Computed values

According to GGA-PBEsol, neutral H in an interstitial position (H_i) in Sn2GeSiO8 (No. 65) (24-atom supercell) has a max. displacement of host atoms of 0.306 Å.

According to GGA-PBEsol, neutral Li in an interstitial position (Li_i) in Ta2Si3C5 (No. 160) (40-atom supercell) has a max. displacement of host atoms of 0.656 Å.

According to GGA-PBE, neutral C in an interstitial position (C_i) in Fe (No. 139) (32-atom supercell) has a max. displacement of host atoms of 0.136 Å.

According to GGA-PBE, a neutral H interstitial in Hf3TiO8 (Fmm2) (24-atom cell) has a max. displacement of host atoms of 0.381 Å.

According to GGA-PBE, the neutral Ga self-interstitial (Ga_i) in GaAlAs2 (No. 160) (32-atom supercell) has a max. displacement of host atoms of 0.182 Å.

At the PBE+D3(BJ) level, a neutral S interstitial in ZrTiS4 (P-3m1) (under +1% of biaxial strain in the (0001) plane, 24-atom cell) shows a max. displacement of host atoms of 1.031 Å.

According to GGA-PBEsol, neutral H in an interstitial position (H_i) in MgZnO2 (No. 115) (32-atom supercell) has a max. displacement of host atoms of 0.295 Å.

According to GGA-PBEsol, neutral C in an interstitial position (C_i) in NiSi2 (No. 225) (24-atom supercell) has a max. displacement of host atoms of 0.456 Å.

According to GGA-PBEsol, neutral H in an interstitial position (H_i) in In4P3Sb (No. 121) (32-atom supercell) has a max. displacement of host atoms of 0.568 Å.

At the rev-vdW-DF2 level, a neutral S interstitial in MoReSn2S8 (Pmm2) (24-atom cell) shows a max. displacement of host atoms of 2.651 Å.

According to GGA-PBE, the neutral Mg self-interstitial (Mg_i) in β-NaFeO2-type MgSiN2 (32-atom supercell) has a max. displacement of host atoms of 1.574 Å.

At the GGA-PBEsol level, the neutral Ti self-interstitial (Ti_i) in NZP-type CaTi4P6O24 (35-atom supercell) shows a max. displacement of host atoms of 0.441 Å.